compound & space group & method & rigidity modulus [GPa] & Young's modulus E [GPa] \\
\hline
ZrCoP & Pnma & DFT-r2SCAN & 124 & 309 \\
ZrMoP & P-62m & DFT-r2SCAN & 121 & 303 \\
YRh2Ga2 & I4/mmm & DFT-r2SCAN & 46 & 123 \\
EuCo2P2 & I4/mmm & DFT-r2SCAN & 51 & 128 \\
Ni2Ga3 & P-3m1 & DFT-PBE & 65 & 165 \\
V5Ge3 & I4/mcm & DFT-r2SCAN & 114 & 269 \\
LaOsIrB2 & C2/c & DFT-r2SCAN & 65 & 176 \\
TiCoGe & Pnma & DFT-r2SCAN & 74 & 193 \\
WCoP2 & P63/mmc & DFT-r2SCAN & 136.2 & 341 \\
titanium oxyfluoride & P4mm & r2SCAN+rVV10 & 55 & 142 \\
PdMoO4 & C2/c & DFT-r2SCAN & 37 & 93 \\
mercuric fluoride & Pnma & r2SCAN+rVV10 & 23 & 65 \\